splitting of SiI2CH2CHCH2* into CH2CHCH2* + SiI2* on the mixed cobalt/silicon-terminated CoSi2(110) surface
functional: optB88-vdW//rev-vdW-DF2
remark: the same calculation in rev-vdW-DF2 missed its lab check; no saddle, and the path may rise further
energy of the proposed path's top above the adsorbed reactant: 1.02 eV

reaction Cu(iPr-amd)* → Cu* + iPr-amd* on Al-terminated θ-CuAl2(001) precovered with 0.5 iPr-amd per nm², 1.83 nm² cell, iPr-amd: N,N'-diisopropylacetamidinate
functional: rev-vdW-DF2
remark: this method missed its lab check on clean surfaces' barriers; the surface itself rearranges; the barrier may be far too high, as the top wasn't joined to the reactant; no saddle, as the path falls straight to the products
energy of the proposed path's top above the adsorbed reactant: 0.39 eV
energy of the proposed path's top relative to the gas-phase reactant: -3.89 eV

the reaction MoCl5* → MoCl4* + Cl* on Mo(321) precovered with 7.2 Cl per nm², 1.11 nm² cell
functional: optB88-vdW//rev-vdW-DF2
remark: the same calculation in rev-vdW-DF2 missed its lab check on clean surfaces' barriers; the layer rearranges into a higher form than its reference, and a lower one may exist; the barrier may be too high, as the path starts above the reactants' lowest state; no saddle was found on the path
energy of the proposed path's top above the adsorbed reactant: 0.32 eV

O2(ads) → 2 O(ads) on the Ru(0001) surface with a preadsorbed hfac coverage of 1.3 nm⁻², 1.59 nm² cell, hfac: hexafluoroacetylacetonate
functional: RPBE//rev-vdW-DF2
remark: an adsorbed state may be short-lived; it may split as it lands; no saddle was found on the path; the top lies below the separated reactants or products
energy of the proposed path's top above the adsorbed reactant: -0.01 eV

the reaction Si2H6* → SiH3SiH2* + H* on Si-terminated NbSi2(10-12) precovered with 9.1 Cl per nm², 1.53 nm² cell
functional: rev-vdW-DF2
remark: this method missed its lab check on clean surfaces' barriers; the surface itself rearranges; the layer rearranges into a lower form than its reference; an adsorbed state may be short-lived; it may split as it lands; the layer has a lower arrangement that the search missed; counts from the reactant's rearranged layer; the top may be too high, as its layer is in a higher form than the reactant's; the search may have missed a lower arrangement of the layer; may include a further rebuilding of the surface; the barrier may be far too high, as the top wasn't joined to the reactant; getting through the layer probably has a higher barrier; no saddle, as the path falls straight to the products
energy of the proposed path's top above the adsorbed reactant: 0.92 eV

reaction Zr(cyclo[CCHCHCHCH])(CH3)2(Cp)* → Zr(CH3)2(Cp)* + cyclo[CCHCHCHCH]* on Al-terminated D023-ZrAl3(110)
functional: r2SCAN+rVV10//rev-vdW-DF2
remark: the same calculation in rev-vdW-DF2 missed its lab check; no saddle was found on the path
energy of the proposed path's top above the adsorbed reactant: 0.18 eV

EtCp loss from adsorbed Al(N(CH3)2)(EtCp) to give Al(N(CH3)2)* + EtCp* on Al/Ni-terminated NiAl(110)
functional: RPBE//rev-vdW-DF2
remark: no saddle was found on the path
energy of the proposed path's top above the adsorbed reactant: 0.97 eV